Computed values

Task: estimate the r2SCAN result for YNb₆Sn₆ [Immm, #71].
Answer: 4d orbital population per Y atom (occupied states) 2.2, barycentre of the filled part of the Y 4d band referenced to the Fermi energy -2.08 eV, 4d orbital population per Nb atom (occupied states) 4.3, barycentre of the filled part of the Nb 4d band referenced to the Fermi energy -2.02 eV, 5s orbital population per Sn atom (occupied states) 1.3 and barycentre of the filled part of the Sn 5s band referenced to the Fermi energy -7.68 eV